Simulation summary

DFT-r2SCAN predicts that Ba2MoNbO6 (space group No. 141) has a bulk modulus of 168 GPa.
r2SCAN+rVV10 gives AgBaSb (space group No. 187) a bulk modulus of 46 GPa.
r2SCAN+rVV10 predicts that BiCd2GeNaSr (space group No. 11) has a bulk modulus of 42 GPa.
DFT-r2SCAN predicts that CoH6Li3 (space group No. 12) has a bulk modulus of 50 GPa.
DFT-r2SCAN gives Mn2SiSnY (space group No. 107) a bulk modulus of 77 GPa.
r2SCAN+U gives ScMoO4 (space group Pbcn) a bulk modulus of 184 GPa.
DFT-r2SCAN predicts that Al2IrRh (space group No. 123) has a bulk modulus of 234 GPa.
DFT-r2SCAN predicts that double perovskite La2MgO6Sn has a bulk modulus of 148 GPa.
r2SCAN+rVV10 predicts that AgSn4As3 (space group P-43m) has a bulk modulus of 50 GPa.
DFT-r2SCAN predicts that Ba2Fe3O7 (space group P-421m) has a bulk modulus of 79 GPa.
DFT-r2SCAN predicts that AlRbSiTe4 (space group No. 23) has a bulk modulus of 12 GPa.
r2SCAN+U predicts that Ti3O5 (trititanium pentoxide) (space group No. 9) has a bulk modulus of 193 GPa.
DFT-PBEsol predicts that CoMo (space group No. 11) has a bulk modulus of 261 GPa.
DFT-r2SCAN predicts that HfFe7Co8 (space group Pm-3m) has a bulk modulus of 190 GPa.
r2SCAN+rVV10 gives Ba2Mn2BeAs2Te2 (space group P-4m2) a bulk modulus of 49 GPa.
DFT-r2SCAN predicts that AsHgNa (space group No. 62) has a bulk modulus of 43 GPa.